monoclinic Sn3AlAg6 in Cm, monoclinic; GGA-PBEsol; mean distance between the tin site and the 12 closest atoms: 3.087 Å